First-principles data

Q: What does r2SCAN+rVV10 with HSE06 band edges give for a LiF(100)/NaLuS2(0001) stack, coincidence cell 2?
A: The E_v(LiF) - E_v(NaLuS2) is -5.50 eV and the E_c(LiF) - E_c(NaLuS2) is 3.11 eV.

Q: What does r2SCAN+rVV10 give for a LiNbO3(11-20)/Sr4As2O(101) stack?
A: The work of separation (WoS) is 1.17 J m⁻², the minimum interfacial distance is 2.40 Å and the interfacial dipole is 1.68 eV.

Task: estimate the r2SCAN+rVV10 result for a SnO2(100)/RuSi(110) stack.
Answer: work of separation (WoS) 2.55 J m⁻², minimum interfacial distance 1.64 Å and interfacial dipole 0.790 eV

Q: What does r2SCAN give for MgS2 (Pa-3)?
A: The density ρ is 2.58 g/cm3, the decomposition energy (negative if stable) is 5 meV/atom and the cohesive energy is 3.65 eV per atom.

Task: estimate the r2SCAN+rVV10 result for a Ni(111)/trigonal La2O3(0001) stack (remark: this method failed a lab check: work of separation).
Answer: work of separation (WoS) 1.27 J m⁻²

Q: What does r2SCAN+rVV10 with HSE06 band edges give for a SrMg(100)/LiF(100) Schottky contact (remark: this method failed a lab check: a barrier's change between two metals on one substrate)?
A: The Schottky barrier Φ_n is 4.23 eV and the Schottky barrier Φ_p is 7.62 eV.

Q: What does r2SCAN+rVV10 give for an Al(100)/Lu2SiO5(10-1) stack?
A: The minimum interfacial distance is 1.88 Å and the interfacial dipole is 1.06 eV.

Task: estimate the r2SCAN+rVV10 with HSE06 band edges result for a bcc W(100)/RbH(100) Schottky contact (remark: this method failed a lab check: a barrier's change between two metals on one substrate).
Answer: Schottky barrier Φ_n 0.394 eV and Schottky barrier Φ_p 3.51 eV